Formula, System, Method, Remark, Total in-plane IR intensity per cell (both components added) [km/mol]
adsorbate-free Si(001)-(2x1), "band of the wag of SiH2 bonded to Cl and Si (one mode per cell) at the reacting site after the step SiH3Cl(g) → SiH2Cl* + H* (at the two atoms of one dimer (bare Si and bare Si)), computational cell 2.4 nm² in area", DFT-PBEsol, "not checked against measurements; the product may have lower forms; rough, from few k-points", 130